DFT results

Within r2SCAN, Y4AlS3 (#221) (spin-orbit: if heavy) is found to have a resistivity at 300 K of a square wire 8 nm wide in r2SCAN, with any correction for spin-orbit coupling of 41.7 μΩ cm.
Ca2Mg2Cu6Zn9 (#166) (spin-orbit: if heavy) was studied in r2SCAN, where its resistivity at 300 K of a square wire 8 nm wide in r2SCAN, with any correction for spin-orbit coupling equals 26.9 μΩ cm.
Within r2SCAN, Sc3S4 (#65) (spin-orbit: if heavy) is found to have a resistivity at 300 K of a square wire 8 nm wide in r2SCAN, with any correction for spin-orbit coupling of 45.0 μΩ cm.
Within r2SCAN, MgZrTiB6 (#183) (spin-orbit: if heavy) is found to have a resistivity at 300 K of a square wire 8 nm wide in r2SCAN, with any correction for spin-orbit coupling of 29.2 μΩ cm.